ZnCuRa<sub>2</sub> (space group R3m, rhombohedral) was studied in r2SCAN, where its mass density equals 5.97 g/cm3, its formation energy with respect to competing phases equals 16 meV atom⁻¹, its cohesive energy equals 2.13 eV/atom and its total density of states (TDOS) at E<sub>F</sub> equals 0.74 per eV per atom. BeZnSi<sub>2</sub>O<sub>6</sub> (space group R-3, rhombohedral) was studied in r2SCAN+rVV10, where its mass density equals 3.00 g/cm3, its formation energy with respect to competing phases equals 78 meV atom⁻¹ and its cohesive energy equals 5.94 eV/atom. Ra2ScAsO6 (space group Fm-3m) was studied in r2SCAN, where its mass density equals 8.25 g/cm3, its formation energy with respect to competing phases equals 150 meV atom⁻¹ and its cohesive energy equals 5.37 eV/atom. TiRuRhIn (space group P42/mmc) was studied in r2SCAN, where its mass density equals 9.90 g/cm3, its cohesive energy equals 5.37 eV/atom and its total density of states (TDOS) at E<sub>F</sub> equals 0.18 per eV per atom. Within r2SCAN+rVV10, MgNaPO<sub>4</sub> (space group Pnma, orthorhombic) is found to have a mass density of 3.08 g/cm3, a formation energy with respect to competing phases of -22 meV atom⁻¹ and a cohesive energy of 5.30 eV/atom. PbPd<sub>3</sub>MgSe<sub>2</sub> (space group R-3m, rhombohedral) was studied in r2SCAN, where its mass density equals 8.29 g/cm3, its cohesive energy equals 3.67 eV/atom and its total density of states (TDOS) at E<sub>F</sub> equals 0.282 per eV per atom. BaCsAs (space group Pnma, orthorhombic) was studied in r2SCAN+rVV10, where its mass density equals 4.74 g/cm3, its formation energy with respect to competing phases equals -65 meV atom⁻¹ and its cohesive energy equals 3.04 eV/atom. Within r2SCAN, WYN<sub>3</sub> (space group R3c, rhombohedral) is found to have a mass density of 8.55 g/cm3 and a cohesive energy of 6.47 eV/atom.